First-principles data

* PbSi3C2Ge2 (space group P3m1), at 12 GPa: GFN1-xTB (tight binding) density of states N(E) averaged over approximately E_F ± 0.2 eV 0.200 states/eV per atom
* MgCu2SnTe4 (space group I-4): DFT (PBE) E_form -0.3 eV atom⁻¹
* HfZr3S8 (space group P-43m): DFT (LDA) V/N 20 Å^3/atom
* PdCoGe (space group P6_3/mmc): DFT (PBEsol) (remark: not the ground state) density 10.01 g/cm3, avg. NN distance r_NN 2.479 angstrom, a 4.184 angstrom, c-axis length 5.208 angstrom, mean distance between the cobalt site and the 14 closest atoms 2.724 angstrom
* half-Heusler TiPtSn, biaxial ε_∥ = -1.5%, (001) plane: hybrid DFT (HSE06) calculated electronic band gap 1.4 eV
* B1 NaF, biaxial ε_∥ = -2%, (001) plane: HSE06@PBE calculated electronic band gap 8.9 eV; vs expt.: unstrained NaF (NaCl structure, Fm-3m): band gap 11.6 eV
* epsilon-Bi2O3: DFT (PBEsol) E_form -1.2 eV atom⁻¹; vs expt.: Bi2O3 (monoclinic, P21/c): formation enthalpy -574 kJ/mol (298 K)
* Hf3Ti3N4O6 (space group Cm), +1.2% biaxial strain in the (001) plane: DFT (PBEsol) V/N 13 Å^3/atom
* AgAlPt3O8 (space group R3m), +1% biaxial strain in the (0001) plane: MACE-MPA-0+D3(BJ) (machine-learned potential) strain energy 1.955 meV/atom, average in-plane normal stress (+ tensile, − compressive) 2.622 GPa
* Ba2YPaO6 (space group Fm-3m), pressure: 10 GPa: DFT (PBEsol) calculated lowest direct band-gap energy E_dir 3.642 eV
* NbMoCo6 (space group P-6m2): SevenNet-l3i5 (machine-learned potential) elastic constant C44 53.35 GPa, Poisson's ratio (Hill) 0.394, longitudinal wave speed c_L in a polycrystal 5.784 km s⁻¹, polycrystalline shear wave velocity 2.422 km s⁻¹, θ_D^el 357.8 K
* AgNi2Sn (space group Pmm2): DFT (PBEsol) V/N 14 Å^3/atom
* NiMnO3 (space group R3): DFT (PBEsol) hole effective mass (harmonic mean over directions) 2.467 m₀, maximum local spin moment 2.771 Bohr magnetons; vs expt.: NiMnO3 (R-3): ordered moment 2.2 μB (for Mn, neutron diffraction)
* HgMg3S3Se (space group P3m1): PBE0@PBE calculated electronic band gap 2.9 eV
* Heusler MnPd2Sb: DFT (r2SCAN) density of states N(E) averaged over approximately E_F ± 0.2 eV 0.335 states/eV per atom, ⟨v_F⟩ 6.797 10⁵ m/s, spin polarisation in the vicinity of the Fermi level -8.22 %, G_H 16.20 GPa, VRH-averaged elastic modulus E 46.66 GPa, elastic constant C11 131.6 GPa
* NaLaSn2O6 (space group Fm-3m), pressure: 10 GPa: mBJ calculated electronic band gap 3.3 eV